{"compound": "MFM capacitor at V = 0 (film: Pca21 Hf0.5Zr0.5O2 (001), both electrodes: W (110))", "system": "8 cation planes thick, ordered alloy, bcc W strained to fit the film, abrupt single-domain model, polarization counted from cubic fluorite, with La in place of all the outermost cations and 1/2 O removed for each outermost cation at its top interface, at the bottom electrode", "method": "PBEsol on r2SCAN+rVV10 geometries", "remark": "the same calculation in r2SCAN+rVV10 missed its lab check; includes any change in the interface's bonding", "ferroelectric modulation of the electron barrier height (polarisation away from minus towards the electrode) [eV]": -0.45}